r2SCAN predicts that the reconfigured defect derived from H substituting for Al in CuAl [C2/m, no. 12] (relaxed from the 4i Al site with its nearest neighbor Cu at 2.50 Å, cell angle β = 125°) (remark: not checked against measurements; a host atom left its site as it relaxed) has a formation energy above that of the most favorable H site, at the Cu-rich extreme where the formation energy of a native defect falls to zero of 0.73 eV, a formation energy above that of the most favorable H site, at the Al-rich extreme where the formation energy of a native defect falls to zero of 1.39 eV and a formation energy above that of the most favorable H site, for chemical potentials at the middle of their allowed range of 0.96 eV.